Computed values

formula  case  theory  remark  Bader charge of Hf (ground state) [e]  Bader charge of Hf (with the core hole, counting its charge) [e]
bare, unpassivated (001) surface of the monoclinic polymorph of HfO2  surface Hf atom (bonded to 6 O, and to Cl of the adsorbate; 1.2 Å below the adsorbate-free surface's top heavy atom) beside intact adsorbed TaCl5, adsorbed at a surface density of 0.95 × 10¹⁴ per cm²  r²SCAN on r²SCAN+rVV10 geometries  the surface is metastable, as it has a lower form; at best metastable, as a reacted form is lower  2.63  2.76